Calculated properties

GW (G0W0 from PBE) run on ordered In0.5Al0.5P (P-4m2), +3% uniaxial strain along [001], other dimensions held finished: computed min. direct gap = 2.236 eV; vs experiment: In0.5Al0.5P (alloy, F-43m): smallest direct gap = 2.61 eV (film, 6e+17 carriers per cm³, p-type cladding layer in laser structure, photoreflectance)
GGA-PBEsol run on HgZn4S2Te3 (Cm), -2.25% biaxial strain in the (001) plane finished: computed min. direct gap = 0.519 eV
SCAN run on CaSbAsO6 (P312) finished: computed min. direct gap = 4.109 eV
HSE06 run on In4Al2Sb3As3 (P-4m2), -2.4% biaxial strain in the (001) plane finished: computed min. direct gap = 0.398 eV, median of the optical transition energies = 4.064 eV
HSEsol run on tritin tetroxide (P2_1/c) finished: computed min. direct gap = 2.724 eV
r2SCAN+D3(BJ) run on C6H8O4 (P1), +3.6% biaxial strain in the (010) plane finished: computed min. direct gap = 3.927 eV
GW (G0W0 from r2SCAN) run on CsAuSe2 (P4/mbm), at 0.5 GPa finished: computed min. direct gap = 2.590 eV
DD-RSH-CAM run on C11H17NO3 (P1) finished: computed min. direct gap = 7.888 eV
r2SCAN0 run on ordered Cd0.75Hg0.25Se0.25Te0.75 (P3m1) finished: computed min. direct gap = 1.654 eV
LDA run on GeBi2Te4 (R-3m), -1.2% uniaxial strain along [11-20] finished: computed min. direct gap = 0.623 eV; vs experiment: unstrained GeBi2Te4 (trigonal, R-3m): band gap = 0.19 eV
HSE06+D3(BJ) run on ZrTeS2 (Pm) (remark: doubtful) finished: computed min. direct gap = 0.655 eV
DD-RSH-CAM run on MgZn5Se2Te4 (P3m1), -1.2% biaxial strain in the (0001) plane finished: computed min. direct gap = 1.879 eV
r²SCAN run on InAl6P2As5 (Imm2) finished: computed min. direct gap = 1.665 eV
r2SCAN+rVV10 run on carbon ditelluride (Cmce) finished: computed min. direct gap = 0.943 eV
DSH run on PdTl2F6 (P-3m1) finished: computed min. direct gap = 3.674 eV
HISS run on ZrSSe (Pmn2_1) finished: computed min. direct gap = 1.817 eV, directional harmonic mean hole mass ⟨1/mh*⟩⁻¹ = 0.353 mₑ